We ran r²SCAN+rVV10 on Cu₂CdSnTe₃S (Cm) and found that its lattice thermal conductivity along the a axis at 300 K from the Boltzmann transport equation with r2SCAN is 4.41 W m-1 K-1, its κ_ph(300 K) parallel to b from the Peierls–Boltzmann equation at the r²SCAN level is 4.07 W m-1 K-1, its κ_L along c at 300 K (r2SCAN-BTE) is 3.67 W m-1 K-1, its mean free path above which phonons carry half of the heat at 300 K (Boltzmann transport, r²SCAN) is 91.1 nm, its direction-averaged phonon thermal conductivity of the isotopically pure crystal at 300 K from the Boltzmann transport equation with r2SCAN is 3.97 W m-1 K-1 and its r2SCAN BTE 4ph share of heat-carrying phonon scattering at T = 300 K is 16.6 %. When CuAlGeSiN₄ (Pc) is calculated with r²SCAN, the bulk elastic modulus is 212 GPa. When Tl₂Ag₂TeS (P2₁/m) is calculated with HSE, the computed E_g is 1.07 eV. We ran GGA-PBEsol on Tc₅Ge₂As₂ (C2/m) and found that its modulus of elasticity in shear is 78 GPa and its modulus of elasticity is 204 GPa.